Simulation summary

According to r²SCAN, an O atom (bonded to 1 In and 3 Zn at 2.03 to 2.33 Å) in amorphous InGaZnO4 (cooled at 3 K/ps) (defect-free, quenched sample 5) (remark: such values missed their lab check; a learned potential made the glass) has a quadrupole coupling C_Q of ¹⁷O of -2.26 MHz and a field-gradient asymmetry η of 0.84. According to r2SCAN with semicore states, an O atom (bonded to 2 Ga and 1 Zn at 1.84 to 2.01 Å) in amorphous InGaZnO_x (In/Ga/Zn molar ratio 1/3/2) (quenched sample no. 1, free of defects) (remark: such values missed their lab check; a learned potential made the glass) has a quadrupole coupling C_Q of ¹⁷O of 6.25 MHz.